Calculated properties

hexagonal Rb6 Sc1 Se4 (#186); r2SCAN+rVV10; zz component of the Sc electric-field-gradient tensor in its principal axis system -0.11 ×10²¹ V/m²; η$_{Q}$(Sc) 0.00; Sc NQCC (absolute value) 0.593 MHz; maximum scandium nuclear quadrupole resonance (NQR) frequency 0.127 MHz